First-principles data

r²SCAN+SOC predicts that a substitutional silicon impurity at the arsenic site (9-fold site) in SrRh6As4 (space group P-6m2, #187) (site fraction 1/12) (remark: doubtful: it includes the strain energy of another functional's geometry) has a substitution energy of -1.21 eV. optB86b-vdW predicts that Ga2AlN2As (space group Imm2, #44) has a density of states within about 0.4 eV of the Fermi level of 0.100 states/eV per atom. r2SCAN meta-GGA gives a neutral missing copper atom in CsK2Cu3Sb2 (space group R-3m, #166) (periodic cell with 32 atoms) a calculated widest gap near the Fermi level of 0.735 eV and a calculated gap between filled and empty levels of 0.000 eV. rVV10 predicts that a neutral Se vacancy (site 1 of 3) in Sb2SSeTe (space group P1) (30-atom cell) (remark: doubtful: it relaxed to a cell whose proportions differ from the given one's by over 8%) has a density of states within about 0.4 eV of the Fermi level of 0.102 states/eV per atom. EV93 gives a substitutional tin impurity at the silicon site in trimanganese silicide (Mn3Si) (space group Fm-3m, #225) (site fraction 1/8) (remark: doubtful) a net spin moment of the cell of 8.003 μB. HSE06 hybrid DFT gives a substitutional antimony impurity at the sulfur site in Ba3SSe2 (space group C2/c, #15) (site fraction 1/6) a lattice constant a of 8.106 Å, a lattice constant b of 14.03 Å, a lattice constant c of 8.047 Å, a mean distance from the doped site to its 6 nearest neighbours of 3.424 Å and a change in volume per atom of 1.835 %. r²SCAN+D3(BJ) gives Sn substituting for As in gray As (space group R-3m) (1 in 54) (remark: doubtful) a substitution energy of -0.20 eV. DFT (PBEsol) predicts that a substitutional tellurium impurity at the phosphorus site (site 3 of 4) in Au3SnP7 (space group P2_1/m, #11) (site fraction 1/28) has a density of states within about 0.4 eV of the Fermi level of 0.189 states/eV per atom. DFT-LDA gives a substitutional mercury impurity at the gallium site in SrPtGa (space group P-6m2, #187) (site fraction 1/8) (remark: doubtful: it includes the strain energy of another functional's geometry) a substitution energy of 0.41 eV. DFT-LDA predicts that an isolated sheet of Ta2NiS4 (space group P-3m1, #164) (2-layer) (remark: doubtful) has a work function of 5.82 eV. DFT (PBEsol) predicts that the (11-20) surface of LiAuH2 (space group R-3m, #166) (11.0 Å thick) has an ionization energy of 4.57 eV. MACE-MPA-0 (machine-learned potential) gives a neutral Cu-on-Zn antisite (site 3 of 3) in MgLa2Cu3Zn4 (space group P-4m2) (30-atom cell, from the pure elements) a formation energy of 0.25 eV. DFT (PBEsol) predicts that Sr2PdCuAs2 (space group P-6m2, #187) (remark: without LO-TO splitting) has a highest zone-center phonon of 242 cm⁻¹. DFT (PBEsol) predicts that the (010) surface of CdHgZn3Te5 (space group Cm, #8) (6.6 Å thick) has a surface energy of 0.30 J/m². MVS gives the (10-11) surface of RaCa2As2 (space group P-3m1, #164) (11.2 Å thick) an ionization energy of 3.37 eV. r2SCAN meta-GGA gives a neutral thallium antisite on the bismuth site (site 2 of 3) in Cs4TlBi3 (space group Pmm2, #25) (32-atom simulation cell, with respect to the elemental phases) a formation energy of 1.30 eV. N12-SX predicts that the (11-20) surface of FrPbCO3F (space group P-6m2, #187) (8.1 Å thick) has an ionization energy of 6.32 eV. r2SCAN meta-GGA gives a neutral nickel antisite on the aluminum site (site 1 of 6) in Ta2NbNi3Al6 (space group Cm, #8) (periodic cell with 36 atoms) a density of states within about 0.4 eV of the Fermi level of 0.622 states/eV per atom. rVV10 predicts that sodium zirconium chloride (Na2ZrCl6) (space group R-3, #148) has a hole mass (harmonic mean over directions) of 1.094 m_e, a shear modulus (Hill average) of 8.85 GPa, a Young's modulus (Hill average) of 22.43 GPa, an elastic constant C11 of 36.41 GPa and an elastic constant C12 of 13.02 GPa. TASK gives an isolated sheet of WMoS3Te (space group Pm, #6) (2-layer) a calculated smallest direct gap of 1.676 eV. HSE06 hybrid DFT gives Mg2Ni3In3 (space group P6_3/mcm, #193) a density of states within about 0.4 eV of the Fermi level of 0.265 states/eV per atom. DFT (PBEsol) gives a neutral missing nitrogen atom (site 2 of 4) in Zr2MoN3 (space group C2/m, #12) (periodic cell with 36 atoms) a density of states within about 0.4 eV of the Fermi level of 0.343 states/eV per atom. DFT (PBEsol) gives a neutral missing zinc atom in ZnInGeN3 (space group P2_1, #4) (36-atom simulation cell, with respect to the elemental phases) a formation energy of 5.02 eV. r²SCAN50 gives Rb4ZrTiSb4 (space group I222) a calculated band gap of 2.72 eV.